First-principles data

Compound, Functional, Theoretical VBM–CBM gap [eV], observed
CrVO4-type AlPO4, evGW0@r2SCAN, 8.85, AlPO4 (phase not stated): optical gap = 8.1 eV